Relaxed structures from a DFT study of these cases:
- C on O's site with added H near the interface of amorphous Al2O3 on bixbyite In2O3(001)
- C on O's site near the interface of amorphous Al2O3 on bixbyite In2O3(001)

They can include metastable forms and reference structures, such as a clean host or a free molecule. Learned potentials proposed many of the starting structures, and made any amorphous part.

A periodic cell (Al44CHIn48O137, charge +3), relaxed in HSE06:
231
Lattice="10.1571 0 0 0 10.1571 0 0 0 26.5713" pbc="T T T"
O 6.482 4.042 0.137
O 1.962 4.531 0.28
O 3.876 9.497 0.34
In 2.681 7.8 0.946
In 7.878 2.716 1.099
In 0.086 4.98 1.065
In 7.611 7.781 1.142
In 0.213 9.859 1.065
In 5.293 0.587 1.229
In 2.711 2.808 1.229
In 5.349 5.451 1.251
O 9.309 1.265 2.082
O 1.194 6.453 2.13
O 6.313 9.116 2.121
O 4.2 4.059 2.224
O 4.005 6.81 2.321
O 1.715 9.186 2.399
O 3.668 1.358 2.53
O 8.748 4.153 2.462
O 6.791 6.364 2.511
O 9.074 8.69 2.463
O 6.502 1.753 2.607
O 1.381 3.646 2.679
In 7.822 0.148 3.295
In 2.651 5.263 3.283
In 9.979 2.692 3.645
In 0.48 7.781 3.616
In 5.516 7.781 3.635
In 4.918 2.694 3.726
In 2.665 0.174 3.952
In 7.794 5.243 4.02
O 4.011 8.75 4.737
O 8.746 1.286 4.846
O 1.348 1.714 4.806
O 6.438 3.701 4.799
O 9.11 6.826 4.781
O 6.793 9.214 4.837
O 3.655 4.156 4.892
O 1.732 6.373 4.863
O 9.199 4.052 5.235
O 6.325 6.46 5.212
O 1.254 9.127 5.181
O 4.101 1.355 5.255
In 0.159 0.512 6.165
In 2.685 2.715 6.169
In 7.772 2.713 6.163
In 5.218 4.918 6.175
In 0.156 5.609 6.16
In 2.671 7.806 6.159
In 7.759 7.796 6.151
In 5.226 9.982 6.152
O 4.102 6.456 7.149
O 6.335 1.374 7.154
O 1.261 4.074 7.16
O 9.197 9.138 7.154
O 6.787 4.138 7.527
O 8.739 6.385 7.536
O 3.647 9.211 7.528
O 1.709 1.306 7.555
O 9.1 1.749 7.596
O 1.344 6.853 7.624
O 6.424 8.767 7.588
O 4.008 3.678 7.654
In 7.765 0.18 8.302
In 2.677 5.271 8.322
In 5.576 2.721 8.684
In 0.453 2.76 8.662
In 4.897 7.781 8.659
In 9.946 7.798 8.695
In 2.677 0.18 9.046
In 7.766 5.259 9.028
O 6.424 6.825 9.831
O 6.853 1.304 9.892
O 4.042 1.715 9.904
O 9.103 3.708 9.855
O 1.67 4.242 9.926
O 3.656 6.351 9.895
O 1.302 8.785 9.917
O 8.684 9.229 9.9
O 1.212 1.454 10.261
O 6.348 4.056 10.269
O 9.2 6.474 10.318
O 4.123 9.112 10.264
In 5.336 0.455 11.108
In 2.658 2.819 11.125
In 0.031 10.112 11.134
In 7.757 2.761 11.246
In 5.228 5.579 11.192
In 2.685 7.744 11.153
In 7.767 7.774 11.247
In 0.118 4.941 11.273
O 4.107 4.013 12.153
O 2.125 9.814 12.237
O 6.336 9.107 12.261
O 9.158 1.423 12.373
O 1.233 6.558 12.396
O 6.331 1.762 12.587
O 8.743 4.138 12.617
O 6.77 6.343 12.585
O 3.972 6.833 12.619
O 9.213 8.858 12.609
O 3.481 1.3 12.727
O 1.347 3.687 12.69
C 2.739 0.323 13.12
In 7.71 0.147 13.358
In 2.682 5.286 13.411
In 4.88 2.764 13.789
In 5.502 7.59 13.828
In 10.021 2.764 13.877
In 0.412 7.847 13.94
In 7.846 5.28 14.126
O 3.658 4.094 14.79
O 8.847 7.019 14.762
O 6.56 3.607 15.046
O 6.895 9.016 14.987
O 4.258 8.74 15.118
In 2.318 9.583 15.077
O 5.552 1.249 15.226
O 8.388 1.188 15.186
O 0.802 1.381 15.304
O 9.235 4.1 15.31
O 6.152 6.166 15.298
O 2.24 6.217 15.41
Al 6.994 2.07 15.779
Al 5.459 9.77 15.806
Al 8.009 8.017 15.935
Al 9.668 0.57 16.283
Al 3.018 4.758 16.322
Al 6.026 4.763 16.322
O 1.46 3.821 16.409
O 2.96 0.876 16.587
O 9.239 9.071 16.747
Al 10.03 4.647 16.763
Al 1.655 2.099 16.88
Al 1.666 6.881 16.959
O 4.605 4.038 17.118
O 10.136 6.386 17.174
H 3.506 0.6 17.331
O 7.477 4.809 17.418
O 7.202 7.614 17.42
O 7.191 2.031 17.521
O 5.612 9.805 17.526
O 0.326 1.203 17.728
O 2.779 5.829 17.82
O 1.435 8.373 17.918
Al 9.801 8.159 18.348
O 9.691 3.869 18.384
Al 7.638 6.258 18.443
O 2.368 2.803 18.484
Al 7.937 3.34 18.514
Al 4.11 3.2 18.611
Al 5.841 8.229 18.625
Al 6.401 0.791 18.726
O 4.091 7.949 18.906
O 4.86 1.706 19.291
O 6.19 6.546 19.349
Al 2.553 8.668 19.322
Al 0.653 0.726 19.426
Al 1.047 3.614 19.446
Al 3.328 6.157 19.523
O 8.923 6.949 19.47
O 6.718 9.411 19.645
O 9.654 9.523 19.576
O 2.359 0.219 19.713
O 6.841 3.897 19.729
O 4.263 4.518 19.732
O 7.649 1.483 19.94
O 0.288 2.229 20.293
O 1.853 4.883 20.327
O 2.064 7.313 20.299
Al 5.931 5.327 20.629
Al 8.164 9.846 20.681
Al 3.927 0.998 20.796
Al 6.527 2.594 20.971
O 4.301 6.309 21.199
Al 8.583 6.803 21.296
O 3.103 2.457 21.53
Al 3.72 4.192 21.495
O 5.552 1.251 21.713
Al 9.334 2.302 21.729
O 7.319 5.687 21.708
Al 1.657 6.17 21.703
O 5.471 3.961 21.836
O 7.882 8.387 21.8
O 3.715 9.526 21.752
O 9.159 0.545 22
O 10.052 6.129 22.043
O 7.797 2.974 22.12
Al 3.995 7.748 22.218
O 0.186 3.434 22.615
O 2.548 4.673 22.737
O 1.466 0.987 22.925
Al 1.862 2.87 22.884
O 2.409 7.371 22.869
Al 6.942 4.257 23.128
Al 2.916 0.021 23.202
Al 10.156 0.072 23.412
Al 6.939 8.326 23.364
Al 5.723 1.212 23.484
Al 9.952 4.999 23.467
O 5.222 7.783 23.489
O 0.115 8.575 23.95
O 6.906 10.06 23.97
O 4.096 0.951 24.098
O 6.162 2.759 24.161
O 8.418 4.707 24.192
O 6.125 5.443 24.159
O 7.956 7.415 24.44
O 1.723 3.135 24.648
O 0.891 5.88 24.575
Al 1.764 7.724 24.565
O 2.491 9.38 24.653
O 9.495 1.083 24.762
Al 4.836 6.382 24.914
Al 2.358 4.882 25.178
O 4.138 4.619 25.341
Al 7.48 5.847 25.275
Al 7.93 0.385 25.375
Al 9.451 7.813 25.41
O 3.148 6.838 25.457
Al 0.484 2.264 25.588
Al 5.281 3.284 25.596
Al 3.225 0.499 25.754
O 6.035 6.755 26.294
O 0.888 8.099 26.32
O 8.621 9.19 26.312
O 4.22 2.022 26.424
O 1.588 1.177 26.544
O 6.939 1.208 26.503
O 9.597 3.248 26.547
O 8.797 6.38 26.542

A periodic cell (Al44CHIn48O137, charge +2, net moment 1 μB), relaxed in HSE06:
231
Lattice="10.1571 0 0 0 10.1571 0 0 0 26.5713" pbc="T T T"
O 6.546 3.989 0.159
O 1.966 4.513 0.192
O 3.882 9.424 0.34
In 2.674 7.732 0.917
In 0.115 4.94 1.02
In 7.898 2.668 1.133
In 7.618 7.724 1.137
In 0.226 9.801 1.072
In 5.288 0.536 1.244
In 2.736 2.809 1.179
In 5.337 5.399 1.198
O 9.33 1.218 2.099
O 1.204 6.409 2.13
O 6.33 9.076 2.123
O 4.213 4.023 2.219
O 4.01 6.771 2.297
O 1.732 9.137 2.405
O 3.676 1.336 2.523
O 8.783 4.128 2.469
O 6.784 6.315 2.498
O 9.085 8.64 2.464
O 6.513 1.709 2.624
O 1.409 3.619 2.645
In 7.846 0.115 3.302
In 2.665 5.237 3.281
In 10.008 2.679 3.64
In 5.527 7.746 3.624
In 0.507 7.753 3.62
In 4.935 2.676 3.723
In 2.68 0.159 3.944
In 7.82 5.23 4.011
O 4.037 8.737 4.73
O 8.772 1.278 4.848
O 1.375 1.714 4.81
O 6.46 3.693 4.795
O 9.133 6.816 4.786
O 6.817 9.197 4.836
O 3.679 4.154 4.884
O 1.757 6.365 4.878
O 9.233 4.05 5.236
O 6.355 6.455 5.21
O 1.279 9.124 5.185
O 4.118 1.347 5.253
In 5.258 9.984 6.146
In 0.185 0.516 6.171
In 2.714 2.72 6.172
In 7.805 2.717 6.163
In 5.248 4.92 6.172
In 0.178 5.612 6.18
In 2.699 7.811 6.168
In 7.791 7.796 6.159
O 6.367 1.385 7.14
O 1.298 4.09 7.169
O 4.138 6.473 7.156
O 9.231 9.145 7.162
O 6.833 4.158 7.526
O 8.78 6.4 7.544
O 3.677 9.223 7.527
O 1.735 1.318 7.561
O 9.14 1.763 7.601
O 4.051 3.698 7.63
O 6.457 8.782 7.584
O 1.385 6.884 7.667
In 7.789 0.203 8.308
In 2.728 5.282 8.332
In 0.496 2.769 8.683
In 5.625 2.755 8.688
In 4.939 7.806 8.674
In 9.983 7.822 8.733
In 2.732 0.22 9.048
In 7.798 5.285 9.045
O 6.47 6.865 9.835
O 6.89 1.358 9.879
O 4.076 1.776 9.85
O 9.149 3.725 9.865
O 1.72 4.255 9.92
O 3.732 6.351 9.913
O 8.733 9.258 9.884
O 1.36 8.843 10.042
O 1.273 1.466 10.296
O 6.389 4.106 10.284
O 9.229 6.493 10.317
O 4.141 9.163 10.264
In 5.363 0.543 11.14
In 0.007 0.005 11.154
In 2.732 2.881 11.156
In 2.776 7.73 11.151
In 7.797 2.799 11.271
In 0.161 4.959 11.273
In 5.319 5.649 11.271
In 7.792 7.813 11.277
H 2.442 10.082 11.807
O 4.162 4.105 12.209
O 6.403 9.198 12.167
O 1.285 6.595 12.322
O 9.183 1.445 12.38
O 3.676 1.363 12.535
O 6.412 1.851 12.601
O 8.781 4.196 12.641
O 6.803 6.43 12.634
O 9.301 8.81 12.594
C 2.741 0.402 12.74
O 1.401 3.764 12.697
O 4.026 6.94 12.681
In 7.742 0.142 13.403
In 2.719 5.377 13.45
In 4.965 2.843 13.803
In 10.05 2.829 13.903
In 0.283 7.569 13.955
In 5.472 7.76 14.001
In 7.81 5.297 14.174
In 2.364 10.126 14.745
O 3.747 4.264 14.849
O 6.943 9.001 14.847
O 8.766 6.967 14.951
O 6.68 3.574 15.082
O 1.863 6.561 15.124
O 8.522 1.134 15.203
O 5.601 1.326 15.196
O 4.114 8.964 15.194
O 0.634 9.186 15.181
O 0.915 1.609 15.272
O 9.335 4.198 15.338
O 6.006 6.085 15.259
Al 7.112 1.984 15.799
Al 7.915 8.129 15.978
Al 4.71 0.162 16.142
Al 9.903 0.304 16.143
Al 6.037 4.71 16.313
O 3.19 1.074 16.416
O 1.583 3.918 16.501
Al 3.175 4.674 16.453
Al 10.131 4.71 16.805
Al 1.721 7.036 16.835
Al 1.775 2.101 16.863
O 9.022 9.081 16.994
O 4.677 3.925 17.186
O 0.118 6.415 17.303
O 6.965 7.568 17.332
O 7.479 4.839 17.411
O 5.661 9.965 17.53
O 0.5 1.068 17.638
O 7.261 2.068 17.551
O 3.057 6.066 17.566
O 1.437 8.464 17.873
Al 9.808 8.121 18.343
O 9.748 3.882 18.409
Al 7.45 6.288 18.409
O 2.397 2.802 18.538
Al 7.981 3.418 18.48
Al 5.849 8.398 18.481
Al 6.511 0.831 18.742
Al 4.142 3.142 18.692
O 4.151 8.15 18.858
O 5.92 6.448 19.235
Al 2.55 8.71 19.23
Al 3.814 6.374 19.348
Al 0.693 0.677 19.368
O 4.961 1.728 19.401
O 8.746 6.96 19.422
Al 1.069 3.556 19.529
O 6.81 9.385 19.584
O 6.849 3.872 19.718
O 4.192 4.544 19.732
O 9.739 9.453 19.658
O 2.395 0.212 19.761
O 7.69 1.435 20.015
O 2.18 7.201 20.054
O 0.266 2.15 20.268
O 1.81 4.7 20.633
Al 5.9 5.256 20.636
Al 8.207 9.831 20.685
Al 3.939 0.953 20.817
Al 6.505 2.543 20.963
O 4.376 6.349 21.19
Al 8.505 6.812 21.25
Al 1.567 6.297 21.448
O 3.09 2.393 21.523
Al 3.624 4.173 21.519
Al 9.335 2.266 21.718
O 7.272 5.688 21.672
O 5.565 1.192 21.757
O 5.438 3.91 21.808
O 7.846 8.384 21.805
O 3.736 9.475 21.778
O 10.01 6.159 21.939
O 9.147 0.52 22.048
O 7.799 2.969 22.1
Al 4.012 7.714 22.241
O 0.23 3.392 22.607
O 2.36 7.302 22.729
O 1.471 0.921 22.945
Al 1.906 2.786 22.947
Al 6.925 4.205 23.116
O 2.803 4.443 23.067
Al 2.923 10.13 23.205
Al 10.156 0.028 23.424
Al 9.963 4.985 23.377
Al 6.929 8.303 23.376
Al 5.716 1.168 23.511
O 5.221 7.743 23.525
O 0.123 8.522 23.938
O 6.891 10.016 24.01
O 4.085 0.905 24.122
O 8.432 4.695 24.128
O 6.17 2.717 24.174
O 6.126 5.39 24.154
O 7.963 7.384 24.429
O 0.902 5.833 24.49
Al 1.758 7.622 24.488
O 2.517 9.276 24.626
O 1.715 2.989 24.707
O 9.49 1.011 24.792
Al 4.861 6.339 24.921
Al 2.43 4.772 25.036
Al 7.505 5.808 25.245
O 3.157 6.761 25.344
Al 7.926 0.33 25.401
Al 9.465 7.764 25.402
O 4.221 4.59 25.539
Al 0.471 2.176 25.623
Al 5.335 3.218 25.644
Al 3.218 0.418 25.755
O 6.07 6.727 26.284
O 0.901 8.03 26.307
O 8.63 9.13 26.322
O 4.239 1.953 26.436
O 6.942 1.163 26.527
O 8.817 6.327 26.52
O 1.588 1.08 26.565
O 9.598 3.182 26.568

A periodic cell (Al44CHIn48O137, charge +1), relaxed in HSE06:
231
Lattice="10.1571 0 0 0 10.1571 0 0 0 26.5713" pbc="T T T"
O 6.479 4.026 0.144
O 1.96 4.51 0.256
O 3.887 9.493 0.354
In 2.692 7.792 0.942
In 7.885 2.707 1.107
In 0.1 4.97 1.071
In 7.621 7.774 1.14
In 0.221 9.848 1.062
In 5.301 0.591 1.24
In 2.722 2.808 1.229
In 5.366 5.451 1.262
O 9.325 1.26 2.085
O 1.206 6.451 2.132
O 6.329 9.117 2.118
O 4.206 4.062 2.22
O 4.019 6.812 2.323
O 1.727 9.19 2.396
O 3.678 1.368 2.534
O 8.752 4.155 2.469
O 6.805 6.367 2.517
O 9.085 8.686 2.463
O 6.51 1.757 2.616
O 1.387 3.659 2.67
In 7.84 0.153 3.304
In 2.661 5.275 3.294
In 0.497 7.791 3.625
In 5.532 7.796 3.644
In 4.93 2.712 3.741
In 9.989 2.706 3.657
In 2.67 0.196 3.963
In 7.812 5.261 4.039
O 4.019 8.771 4.716
O 8.758 1.311 4.845
O 1.364 1.747 4.808
O 6.452 3.728 4.802
O 9.123 6.845 4.789
O 6.806 9.229 4.832
O 3.673 4.186 4.883
O 1.745 6.398 4.865
O 9.224 4.077 5.241
O 6.339 6.484 5.218
O 1.259 9.154 5.174
O 4.107 1.387 5.255
In 0.173 0.543 6.183
In 7.79 2.745 6.182
In 2.699 2.767 6.194
In 5.228 4.955 6.199
In 0.174 5.638 6.196
In 2.684 7.832 6.17
In 7.778 7.823 6.178
In 5.234 10.011 6.158
O 6.348 1.412 7.136
O 1.291 4.125 7.187
O 4.113 6.497 7.176
O 9.211 9.169 7.155
O 1.719 1.35 7.535
O 6.82 4.181 7.526
O 8.762 6.418 7.548
O 3.642 9.255 7.472
O 9.122 1.782 7.601
O 4.034 3.758 7.64
O 1.361 6.888 7.63
O 6.428 8.799 7.574
In 7.757 0.218 8.311
In 2.709 5.347 8.423
In 0.485 2.8 8.687
In 5.596 2.782 8.698
In 4.899 7.823 8.688
In 9.984 7.831 8.736
In 2.704 0.229 9.022
In 7.785 5.298 9.061
O 4.044 1.804 9.792
O 6.44 6.852 9.814
O 6.867 1.377 9.88
O 9.129 3.744 9.858
O 1.718 4.242 9.949
O 1.327 8.866 9.928
O 8.668 9.239 9.869
O 3.637 6.503 9.999
O 4.215 9.229 10.136
O 1.221 1.474 10.25
O 6.362 4.12 10.284
O 9.226 6.499 10.33
In 5.319 0.55 11.137
In 10.143 10.134 11.081
In 2.705 2.776 11.18
In 5.235 5.657 11.248
In 7.773 2.8 11.264
In 0.164 4.959 11.287
In 7.743 7.799 11.261
In 2.838 8.115 11.398
O 4.152 4.016 12.17
O 6.362 9.175 12.167
O 9.148 1.413 12.348
H 1.622 0.399 12.428
O 3.56 1.056 12.383
O 1.256 6.556 12.439
O 6.379 1.829 12.604
O 8.771 4.159 12.624
O 6.798 6.391 12.608
O 9.26 8.826 12.571
C 2.618 10.119 12.61
O 1.374 3.691 12.681
O 4.048 6.872 12.715
In 7.7 0.122 13.391
In 2.74 5.295 13.392
In 4.934 2.744 13.823
In 10.044 2.75 13.888
In 0.203 7.592 13.877
In 5.502 7.697 14.006
In 7.788 5.237 14.147
In 2.472 9.974 14.704
O 3.676 4.078 14.786
O 6.986 8.94 14.844
O 8.769 6.909 14.928
O 6.665 3.507 15.096
O 8.56 1.071 15.2
O 5.653 1.214 15.209
O 0.953 1.453 15.19
O 6.014 6.022 15.238
O 9.303 4.118 15.302
O 2.177 6.232 15.338
O 4.188 8.845 15.254
O 0.786 8.949 15.308
Al 7.144 1.927 15.799
Al 7.932 8.068 15.995
Al 9.973 0.208 16.115
Al 4.759 0.061 16.182
Al 6.026 4.671 16.312
Al 3.039 4.789 16.305
O 3.232 0.986 16.372
O 1.541 3.807 16.459
Al 10.125 4.651 16.743
Al 1.827 2.028 16.785
Al 1.684 6.999 16.874
O 9.052 9.038 16.99
O 4.604 3.99 17.114
O 0.057 6.371 17.21
O 7.459 4.805 17.419
O 6.996 7.52 17.358
O 0.555 1.007 17.591
O 7.244 2.009 17.559
O 5.61 9.851 17.629
O 2.848 5.929 17.737
O 1.446 8.381 17.989
O 9.726 3.839 18.347
Al 7.584 6.265 18.418
Al 9.828 8.137 18.391
O 2.421 2.72 18.491
Al 7.968 3.379 18.46
Al 4.144 3.145 18.599
Al 5.845 8.239 18.618
Al 6.499 0.767 18.766
O 4.122 7.932 18.963
Al 0.744 0.678 19.331
Al 2.581 8.655 19.342
O 4.978 1.747 19.389
Al 1.082 3.554 19.387
O 6.205 6.542 19.42
Al 3.37 6.154 19.47
O 8.886 6.932 19.453
O 6.815 9.356 19.64
O 6.905 3.863 19.743
O 4.29 4.503 19.693
O 9.749 9.493 19.651
O 2.44 0.201 19.764
O 7.708 1.42 20.032
O 0.305 2.164 20.22
O 1.877 4.835 20.286
O 2.103 7.279 20.311
Al 5.95 5.273 20.627
Al 8.235 9.801 20.693
Al 3.936 0.971 20.795
Al 6.501 2.539 20.954
O 4.29 6.238 21.222
Al 8.571 6.758 21.273
O 3.108 2.437 21.53
Al 3.704 4.19 21.454
Al 9.29 2.249 21.623
O 5.548 1.2 21.749
O 7.322 5.642 21.742
Al 1.67 6.132 21.669
O 5.46 3.918 21.822
O 7.908 8.343 21.82
O 3.742 9.479 21.786
O 9.172 0.515 22.037
O 10.058 6.092 22.011
O 7.776 2.926 22.124
Al 3.995 7.7 22.21
O 0.163 3.379 22.54
O 2.515 4.647 22.712
Al 1.839 2.836 22.84
O 1.495 0.957 22.949
O 2.41 7.331 22.874
Al 6.955 4.22 23.112
Al 2.942 10.145 23.215
Al 0.018 0.062 23.422
Al 9.965 4.948 23.424
Al 6.951 8.288 23.363
Al 5.737 1.179 23.498
O 5.233 7.725 23.489
O 0.126 8.56 23.962
O 6.909 10.017 23.994
O 4.113 0.918 24.129
O 6.177 2.723 24.178
O 8.441 4.671 24.186
O 6.139 5.386 24.182
O 7.964 7.381 24.451
O 1.681 3.132 24.612
O 0.878 5.861 24.563
Al 1.771 7.699 24.556
O 2.504 9.351 24.669
O 9.507 1.054 24.789
Al 4.844 6.352 24.901
Al 2.342 4.857 25.146
O 4.121 4.592 25.3
Al 7.501 5.807 25.271
Al 7.939 0.357 25.382
Al 9.464 7.78 25.407
O 3.155 6.819 25.462
Al 0.483 2.254 25.587
Al 5.282 3.282 25.583
Al 3.236 0.484 25.758
O 6.038 6.733 26.292
O 0.893 8.076 26.329
O 8.631 9.158 26.314
O 4.231 2.02 26.431
O 1.602 1.175 26.54
O 6.964 1.18 26.524
O 9.602 3.234 26.559
O 8.806 6.352 26.551

A periodic cell (Al44CHIn48O137, net moment 1 μB), relaxed in HSE06:
231
Lattice="10.1571 0 0 0 10.1571 0 0 0 26.5713" pbc="T T T"
O 6.446 4 0.167
O 1.942 4.496 0.255
O 3.867 9.491 0.358
In 2.674 7.783 0.949
In 7.865 2.692 1.118
In 0.082 4.954 1.081
In 7.606 7.76 1.145
In 0.205 9.841 1.073
In 5.285 0.578 1.246
In 2.705 2.794 1.24
In 5.347 5.438 1.264
O 9.305 1.244 2.097
O 1.189 6.434 2.135
O 6.308 9.097 2.124
O 4.185 4.048 2.237
O 3.999 6.795 2.322
O 1.707 9.172 2.408
O 3.655 1.346 2.546
O 8.733 4.135 2.478
O 6.788 6.347 2.52
O 9.068 8.67 2.472
O 6.49 1.735 2.626
O 1.362 3.636 2.679
In 7.816 0.129 3.321
In 2.645 5.247 3.31
In 0.474 7.761 3.642
In 9.969 2.676 3.678
In 5.511 7.768 3.656
In 4.905 2.684 3.76
In 2.652 0.159 3.984
In 7.781 5.225 4.053
O 3.993 8.727 4.738
O 1.338 1.702 4.824
O 6.432 3.684 4.821
O 9.098 6.805 4.79
O 6.776 9.193 4.838
O 8.734 1.277 4.862
O 3.649 4.14 4.905
O 1.721 6.36 4.865
O 9.194 4.033 5.25
O 6.307 6.439 5.221
O 1.242 9.112 5.197
O 4.086 1.338 5.265
In 0.145 0.498 6.215
In 2.677 2.707 6.217
In 7.766 2.7 6.222
In 5.21 4.902 6.235
In 0.15 5.583 6.203
In 2.663 7.778 6.202
In 7.741 7.779 6.187
In 5.21 9.967 6.188
O 9.157 9.126 7.148
O 6.318 1.368 7.162
O 1.259 4.05 7.193
O 4.088 6.441 7.191
O 8.715 6.357 7.532
O 3.631 9.206 7.512
O 1.706 1.292 7.564
O 9.104 1.728 7.632
O 6.786 4.124 7.552
O 1.325 6.804 7.617
O 6.393 8.751 7.592
O 4.015 3.67 7.666
In 7.713 0.176 8.363
In 2.671 5.246 8.421
In 0.489 2.72 8.747
In 4.861 7.799 8.732
In 9.926 7.773 8.711
In 5.559 2.711 8.773
In 2.673 0.171 9.076
In 7.761 5.247 9.083
O 6.402 6.819 9.825
O 1.273 8.796 9.79
O 6.782 1.297 9.926
O 4.003 1.736 9.92
O 9.108 3.673 9.863
O 3.615 6.397 9.95
O 8.644 9.19 9.88
O 1.704 4.141 9.975
O 1.233 1.386 10.322
O 6.36 4.073 10.296
O 9.191 6.438 10.309
O 4.105 9.164 10.261
In 10.149 10.03 11.135
In 5.19 0.535 11.325
In 2.691 2.703 11.337
In 7.769 2.73 11.277
In 0.133 4.88 11.305
In 5.25 5.618 11.282
In 2.677 7.802 11.256
In 7.721 7.775 11.271
H 1.997 0.101 12.074
O 4.137 4.056 12.163
O 6.311 9.143 12.218
O 9.166 1.371 12.345
O 1.214 6.402 12.377
O 6.439 1.813 12.639
O 8.758 4.114 12.64
O 6.822 6.369 12.598
O 9.165 8.786 12.583
C 1.873 9.312 12.615
O 1.361 3.632 12.744
O 4.055 6.855 12.678
O 3.674 1.34 12.835
In 7.69 0.136 13.419
In 2.739 5.273 13.389
In 0.427 7.766 13.805
In 4.937 2.748 13.85
In 10.003 2.719 13.915
In 5.521 7.746 13.936
In 7.897 5.32 14.152
In 2.587 0.06 14.431
O 3.828 4.254 14.817
O 8.933 7.009 14.848
O 7.01 8.959 14.861
O 1.042 1.427 15.142
O 6.728 3.573 15.088
O 4.21 9.015 15.07
O 8.674 1.125 15.196
O 5.792 1.258 15.232
O 6.143 6.147 15.246
O 9.359 4.168 15.326
O 2.14 6.282 15.262
O 1.078 8.868 15.507
Al 7.254 2.004 15.795
Al 8.007 8.071 15.952
Al 4.81 0.131 16.124
Al 10.125 0.177 16.128
O 3.33 1.125 16.282
Al 6.036 4.743 16.252
Al 3.057 4.935 16.29
O 1.609 3.868 16.439
Al 0.059 4.769 16.724
Al 1.655 7.298 16.682
Al 1.909 2.087 16.754
O 9.116 9.071 16.953
O 4.64 4.1 17.126
O 0.095 6.499 17.203
O 7.467 4.875 17.398
O 7.063 7.602 17.362
O 0.635 1.067 17.567
O 7.319 2.058 17.566
O 5.597 9.902 17.617
O 2.85 6.122 17.651
O 1.456 8.486 18.058
O 9.77 3.931 18.322
Al 8.004 3.476 18.418
Al 7.596 6.321 18.405
Al 9.857 8.142 18.379
O 2.466 2.769 18.479
Al 4.184 3.209 18.568
Al 5.867 8.297 18.596
Al 6.532 0.817 18.739
O 4.152 7.997 18.99
Al 0.765 0.697 19.3
O 5.023 1.821 19.392
Al 1.104 3.583 19.358
Al 3.372 6.224 19.402
O 6.218 6.594 19.408
Al 2.606 8.709 19.369
O 8.901 6.954 19.459
O 6.832 9.407 19.619
O 9.746 9.533 19.635
O 6.942 3.908 19.729
O 4.297 4.572 19.662
O 2.467 0.261 19.781
O 7.728 1.447 20.061
O 0.31 2.192 20.18
O 1.891 4.87 20.264
O 2.131 7.318 20.322
Al 5.95 5.314 20.603
Al 8.245 9.831 20.679
Al 3.939 1.021 20.784
Al 6.491 2.572 20.925
O 4.299 6.261 21.225
Al 8.57 6.783 21.262
Al 3.692 4.249 21.42
O 3.106 2.483 21.518
Al 9.26 2.267 21.564
O 5.538 1.23 21.744
O 7.314 5.677 21.742
Al 1.673 6.16 21.65
O 5.452 3.948 21.792
O 7.905 8.37 21.811
O 3.747 9.5 21.787
O 9.181 0.54 22.03
O 10.06 6.118 22.003
O 7.759 2.949 22.118
Al 3.991 7.72 22.199
O 0.147 3.392 22.503
O 2.498 4.677 22.698
Al 1.827 2.862 22.813
O 2.409 7.35 22.875
O 1.502 0.978 22.951
Al 6.944 4.244 23.091
Al 2.945 0.004 23.211
Al 6.944 8.306 23.348
Al 0.017 0.087 23.413
Al 9.967 4.958 23.402
Al 5.735 1.2 23.488
O 5.227 7.74 23.492
O 0.121 8.583 23.964
O 6.905 10.033 23.986
O 4.117 0.926 24.135
O 6.164 2.741 24.177
O 8.44 4.695 24.17
O 6.132 5.396 24.181
O 7.955 7.405 24.446
Al 1.766 7.712 24.549
O 1.651 3.155 24.593
O 0.867 5.878 24.561
O 2.501 9.363 24.665
O 9.498 1.062 24.791
Al 4.835 6.361 24.898
Al 2.325 4.866 25.147
Al 7.501 5.83 25.25
O 4.106 4.596 25.299
Al 7.932 0.359 25.38
Al 9.46 7.792 25.404
O 3.144 6.824 25.466
Al 0.471 2.264 25.582
Al 5.263 3.28 25.583
Al 3.228 0.486 25.758
O 6.03 6.728 26.295
O 0.885 8.087 26.332
O 8.621 9.161 26.32
O 4.215 2.017 26.439
O 1.59 1.183 26.537
O 6.949 1.169 26.527
O 8.796 6.356 26.544
O 9.581 3.228 26.564
